Simulation summary

- perovskite barium zirconium trisulfide: PBEsol hole mass (harmonic mean over directions) 0.410 m_e
- GeP [C2/m]: PBE+D3 hole mass (harmonic mean over directions) 0.167 m_e
- orthorhombic Ba₂SrHf₂TiO₉ [Cmmm]: PBE+U (remark: doubtful) hole mass (harmonic mean over directions) 1.518 m_e
- orthorhombic ordered Sc₀.₅Al₀.₅B₅N₆ [Imm2]: LDA (remark: doubtful) hole mass (harmonic mean over directions) 2.391 m_e
- rhombohedral ordered Na₀.₅Li₀.₅Ta₀.₅Nb₀.₅O₃ [R3]: LDA (remark: doubtful) hole mass (harmonic mean over directions) 2.190 m_e
- Sc5In3N8 [Cmm2]: PBEsol (remark: doubtful) hole mass (harmonic mean over directions) 0.719 m_e
- monoclinic Al₃AsP₂O₁₂ [C2]: r2SCAN (remark: doubtful) hole mass (harmonic mean over directions) 7.363 m_e
- rhombohedral ordered AlAs₀.₈Sb₀.₂ [R3m]: revPBE+D3(BJ) hole mass (harmonic mean over directions) 0.287 m_e
- SnSi3O8 [P2]: PBEsol hole mass (harmonic mean over directions) 1.296 m_e, energy of mixing from SnO2 and SiO2 in the Pbcn structure 77.33 meV/atom
- rhombohedral ordered Sc₀.₈Al₀.₁Ga₀.₁N [R-3m]: r2SCAN hole mass (harmonic mean over directions) 0.553 m_e
- monoclinic ordered W₀.₇₅Mo₀.₂₅S₂ [Cm], 2D form, 1 layer: LDA (remark: doubtful) hole mass (harmonic mean over directions) 0.460 m_e
- rhombohedral Ga₂AlB₂P₅ [R3m]: AM05 hole mass (harmonic mean over directions) 0.304 m_e